First-principles data

crystal; symmetry; system; functional; remark; E_vac − EF [eV]; lab value
B1 indium nitride; -; (001) face, 11.6 Å thick layer; GGA-PBEsol; -; 4.31; -
Br2CoCrS2; Pmm2, #25; atomically thin sheet, 2L; rVV10; doubtful; 5.90; -
AlInSe2Te; Cm, #8; atomically thin sheet, number of layers: 1; PBEsol+D3; doubtful; 5.16; -
Ga2CO; P3m1; (11-20) surface, 9.9 Å film; PBEsol+D3(BJ); doubtful; 4.99; -
CuNi2Sn; Cmcm, #63; (001) face, 4.3 Å thick layer; LDA; -; 4.83; -
C14 Os2Sc; -; (10-10) face, 4.5 Å thick layer; GGA-PBEsol; -; 3.93; -
HfTa2Si6; C222; (001) surface, 13.3 Å film; GGA-PBE; -; 4.15; -
tetragonal tungsten disilicide; I4/mmm, #139; (110) face, 6.9 Å thick layer; GGA-PBEsol; -; 4.42; WSi2 (I4/mmm): work function 4.7 eV (300 K)